{"formula": "hexagonal NiCo2Sn2", "sg": "P-6m2, hexagonal", "xc": "PET-OMat-S (machine-learned potential)", "remark": "not the ground state", "elastic constant C44 [GPa]": 48.67, "Poisson's ratio (Hill average)": 0.321, "longitudinal speed of sound in a polycrystal [km/s]": 4.653, "transverse speed of sound in a polycrystal [km/s]": 2.390, "elastic Debye temperature [K]": 318.2}
{"formula": "tetragonal ordered Mg3Al0.5Ga0.5", "sg": "P4/mmm, tetragonal", "case": "constrained to the Mg6AlSn lattice", "xc": "LAK", "density of states within about 0.2 eV of the Fermi level [states/eV per atom]": 0.397}
{"formula": "tetragonal ordered Na0.5Li0.5ScTe2", "sg": "I-4, tetragonal", "xc": "PBEsol", "elastic Debye temperature [K]": 101.7}
{"formula": "LaFBr2", "sg": "P63/mmc", "case": "+1.5% uniaxial strain along [11-20], other dimensions held", "xc": "DSH", "calculated band gap [eV]": 6.49}
{"formula": "tetragonal Pt8B3C", "sg": "P4/mmm, tetragonal", "xc": "r2SCAN", "calculated band gap [eV]": 0.00}
{"formula": "rhombohedral PbSi3Ge4", "sg": "R3m, rhombohedral", "xc": "PBEsol", "volume [Å³ per atom]": 23.5}
{"formula": "monoclinic Au2HgGeS2Se2", "sg": "C2, monoclinic", "xc": "HSE06", "calculated smallest direct gap [eV]": 2.768}
{"formula": "cubic TiTaMnNi", "sg": "F-43m, cubic", "xc": "PBEsol", "density of states within about 0.2 eV of the Fermi level [states/eV per atom]": 1.086, "mean Fermi velocity [10⁵ m/s]": 2.884, "shear modulus (Hill average) [GPa]": 62.69, "Young's modulus (Hill average) [GPa]": 171.5, "elastic constant C11 [GPa]": 281.9, "elastic constant C12 [GPa]": 184.1}
{"formula": "monoclinic LaHS2", "sg": "P21/m, monoclinic", "xc": "HISS", "lowest optical phonon at the zone centre (negative if imaginary) [cm⁻¹]": 71.80}
{"formula": "orthorhombic H5NBr2", "sg": "Imm2, orthorhombic", "case": "under 4 GPa pressure", "xc": "DD-r2SCANH", "calculated smallest direct gap [eV]": 7.680}
{"formula": "trigonal ordered La3CuSi0.5Ge0.5Se7", "sg": "P3, trigonal", "xc": "PET-MAD-S 1.6 (machine-learned potential)", "transverse speed of sound in a polycrystal [km/s]": 2.060, "elastic Debye temperature [K]": 231.7}
{"formula": "orthorhombic Y2Pt2In", "sg": "Immm, orthorhombic", "xc": "PBEsol", "longitudinal speed of sound in a polycrystal [km/s]": 3.973, "transverse speed of sound in a polycrystal [km/s]": 1.910, "elastic Debye temperature [K]": 230.3}
{"formula": "rhombohedral SrYAlGa3", "sg": "R3m, rhombohedral", "xc": "r2SCAN", "volume [Å³ per atom]": 20.9}
{"formula": "trigonal MgRh3In2", "sg": "P-3m1, trigonal", "xc": "PBEsol", "resistivity times mean free path, ρλ (in the basal plane) [10⁻¹⁶ Ω m²]": 18.95, "resistivity times mean free path, ρλ (along c) [10⁻¹⁶ Ω m²]": 32.16, "Poisson's ratio (Hill average)": 0.292, "longitudinal speed of sound in a polycrystal [km/s]": 5.192, "transverse speed of sound in a polycrystal [km/s]": 2.816, "elastic Debye temperature [K]": 373.8}
{"formula": "rhombohedral ordered AlTe0.25Se0.25S0.5", "sg": "R3m, rhombohedral", "xc": "PET-MAD-S 1.6+D3(BJ) (machine-learned potential)", "bulk modulus [GPa]": 29}
{"formula": "trigonal RuIr", "sg": "P3m1, trigonal", "xc": "r2SCAN+rVV10", "density of states within about 0.2 eV of the Fermi level [states/eV per atom]": 0.843}